Calculated properties

## alpha-aluminium oxide, Ca–Mg complex (Ca_Al–Mg_Al), minimum-energy configuration at every charge state
r²SCAN results
remark: the pair may not be bound; not checked against measurements
double acceptor level (1-/2-) above E_v: 1.17 eV
rate of change with pressure of E_T − E_V for the (-1/-2) level: 7 meV/GPa
pressure coefficient of the (-1/-2) transition level relative to the conduction band, as depth below the CBM: 43 meV/GPa

## ordered Hf0.5Zr0.5O2 (space group Cmmm), Se dopant on an O site (Se_O), Wyckoff 4j, CN = 2 (Hf) + 1 (Zr), ⟨d⟩ = 2.10 Å
G0W0 from r2SCAN + r2SCAN relaxation energies results
remark: the host's gap may be too narrow; not converged with the cell's size; not checked against measurements
transition level (4+/0) above E_v: 2.16 eV

## diamond cubic elemental silicon (space group Fd-3m), Sn–Cl complex (Sn_Si–Cl_i), net magnetization 0 μB (q = +1), 1 μB (q = 0)
DD-r2SCAN results
remark: the pair isn't bound at some charges
donor level (1+/0) above E_v: 1.04 eV
donor level (1+/0) below E_c: 0.11 eV